| Crystal | Symmetry | System | Theory | Remark | Result |
|---|---|---|---|---|---|
| Nb$_2$N (diniobium nitride) | P$\bar{3}$1m | dissolved Be, rich limits set by the pure elements or spontaneous vacancies, ignoring other compounds | RPBE on r²SCAN geometries | the same calculation in r2SCAN missed its lab check | equilibrium activation energy of diffusion by Nb vacancies, from its most stable site (Nb-rich) 6.17 eV; equilibrium activation energy of diffusion by Nb vacancies, from its most stable site (N-rich) 3.65 eV |
| Nb$_4$N$_3$ | I4/mmm | dissolved Fe, rich limits set by the pure elements or spontaneous vacancies, ignoring other compounds | RPBE on r²SCAN geometries | the same calculation in r2SCAN missed its lab check | equilibrium activation energy of diffusion by Nb vacancies, from its most stable site (Nb-rich) 4.39 eV; equilibrium activation energy of diffusion by Nb vacancies, from its most stable site (N-rich) 3.02 eV |
| NbN | P-6m2 | dissolved Ni, rich limits set by the pure elements or spontaneous vacancies, ignoring other compounds | optB86b-vdW on r²SCAN geometries | the same calculation in r2SCAN missed its lab check | equilibrium activation energy of diffusion by Nb vacancies, from its most stable site (Nb-rich) 5.93 eV; equilibrium activation energy of diffusion by N vacancies, from its most stable site (Nb-rich) 4.78 eV; equilibrium activation energy of diffusion by Nb vacancies, from its most stable site (N-rich) 3.26 eV; equilibrium activation energy of diffusion by N vacancies, from its most stable site (N-rich) 12.79 eV |